DFT results

| compound | case | theory | remark | theoretical VBM–CBM gap (counting any defect levels) [eV] |
|---|---|---|---|---|
| (Sc, F)-codoped Pbcn HfO2 with 6.25% of the cations replaced by Sc and 3.12% of the anions by F | cell and ions relaxed to zero stress, single Hf30Sc2O62F2 SQS cell | PBEsol | not checked against measurements | 4.73 |